{"compound": "Si0.5Ge0.5(100)-(2×1), with one H on each dimer atom", "system": "Zr atom (in Cl3Zr; bonded to 3 Cl, and to Si of the surface) of the adsorbed product of the step Si-H* + ZrCl4 → Si-ZrCl3* + HCl, coverage 0.82 per nm²", "method": "HSE06 ΔSCF on r²SCAN+rVV10 geometries", "remark": "its lab check passed, but had no case like this; one random arrangement of the alloy; its calibration, in a metal, may not carry over; the product may have lower forms; less sure, as electrons probably drifted into a level that the hole pulls down; less sure for a transition metal in a compound", "Zr 3d5/2 BE (vs. E_vac of the adsorbate-free surface, one-point calibration to experiment) [eV]": 186.20}
{"compound": "hydroxylated α-Al₂O₃(0001) (15.3 bridging OH/nm²)", "system": "Zr atom (in C7H11NZr; bonded to N and 5 C, and to 3 O of the surface) of the adsorbed product of the step O-H* + O-Zr(C5H5)(NMe2)2* → (O)2Zr(C5H5)(NMe2)* + HNMe2 (earlier: ZrCp(NMe2)3 binds at O-H and loses NMe2 as HNMe2), coverage 0.73 per nm²", "method": "HSE06 ΔSCF on r²SCAN+rVV10 geometries", "remark": "its lab check passed, but had no case like this; its calibration, in a metal, may not carry over; the product may have lower forms; less sure for a transition metal in a compound", "Zr 3d5/2 BE (vs. E_vac of the adsorbate-free surface, one-point calibration to experiment) [eV]": 185.48}
{"compound": "monoclinic ZrO₂(001) after fluorination, with 7.5 F atoms/nm² in bridge sites", "system": "surface Zr atom (bonded to 4 O and 2 F, and to Cl of the adsorbate; 0.9 Å below the adsorbate-free surface's top heavy atom) beside reacted SiMe3Cl (split into C3H9Si (on O) and Cl (on Zr)), coverage 0.93 per nm²", "method": "PBEsol ΔSCF on r²SCAN+rVV10 geometries", "remark": "its lab check passed, but had no case like this; its calibration, in a metal, may not carry over; other products may be lower; less sure for a transition metal in a compound", "Zr 3d5/2 BE (vs. E_vac of the adsorbate-free surface, one-point calibration to experiment) [eV]": 187.76}
{"compound": "bare Mo(110) surface", "system": "Zr atom (bonded to 4 N) of intact adsorbed Zr(NEtMe)4, coverage 0.65 per nm²", "method": "r²SCAN ΔSCF on r²SCAN+rVV10 geometries", "remark": "its lab check passed, but had no case like this; its calibration, in a metal, may not carry over; less sure for a transition metal in a compound", "Zr 3d5/2 core-level binding energy relative to E_F (calibrated against one experimental peak) [eV]": 180.03}